Calculated properties

amorphous InGaZnO4 of low density (4.75 g/cm³), O atom (bonded to 3 In and 1 Ga; 3.04 Å from the defect) at an O vacancy holding one H (charge -1; as H on metal; the missing O was bonded to 1 In, 1 Ga and 1 Zn; nearest metals In at 1.7 Å, Zn at 1.8 Å, Ga at 2.3 Å, In at 3.7 Å and In at 4.2 Å) by r2SCAN (remark: not checked against measurements; a learned potential made the glass; metals trap two of the electrons, and in HSE06 such forms are almost never as stable as charge +1; without the cell's charged background, about 0.2 eV higher per unit of positive charge; with the core hole its sign may differ) => O 1s binding energy shift in the initial-state approximation, relative to the O mean in the pristine film -0.50 eV, initial-state chemical shift of the O 1s XPS binding energy from the same atom's defect-free value -0.20 eV